Calculated properties

## Be₂Si₂As₃P (C2, #5)
DD-r²SCANH with spin-orbit coupling results
calculated electronic band gap: 1.66 eV

## (2 0 1) ordered Na₂Se₀.₅S₀.₅ surface (P4/mmm, #123)
r²SCAN+rVV10 results
specific surface energy: 0.42 J/m²

## YCu (Pm-3m), (211) surface
r²SCAN+rVV10 results
specific surface energy: 1.44 J/m²

## ScSbO3 (R3m)
r²SCAN+rVV10 results
average volume per atom: 14.6 Å³/atom